Calculated properties

Pb$_7$SnSe$_8$ (lead tin selenide) (No. 2), neutral Sn antisite on the Se site (site 4 of 4), 32 atoms/cell by hybrid DFT (HSE06) => theoretical occupied-unoccupied gap 0.000 eV
Ba$_2$AgSbO$_6$ (No. 87), neutral Sb vacancy defect, 50 atoms/cell by DFT (r2SCAN) => theoretical occupied-unoccupied gap 0.178 eV
Zn$_8$S$_3$Se$_4$Te (No. 6), Sb incorporated on the S sublattice (site 1 of 3), 1 out of 6 by DFT (LDA) => theoretical occupied-unoccupied gap 0.000 eV
intermetallic Ag$_4$InBi (No. 216), Sn incorporated on the In sublattice, 1 out of 4 by vdW-DF-cx => theoretical occupied-unoccupied gap 0.000 eV
FeSi-type RuGe, Zr incorporated on the Ru sublattice, 1 out of 16 by AM05 => theoretical occupied-unoccupied gap 0.000 eV
rock-salt SnTe (No. 225), W incorporated on the Sn sublattice, 1 out of 16 by HLE17 => theoretical occupied-unoccupied gap 0.000 eV
In$_6$Al$_2$P$_5$As$_3$ (No. 1), Sn incorporated on the P sublattice (site 3 of 5), 1 out of 10 by BEEF-vdW => theoretical occupied-unoccupied gap 0.000 eV
Ga$_2$SiO$_5$ (No. 63), Ni incorporated on the Ga sublattice, 25% Ni doping by hybrid DFT (HSE06) => theoretical occupied-unoccupied gap 1.900 eV, net spin magnetic moment per cell 1 μB, maximum local spin moment 0.875 μB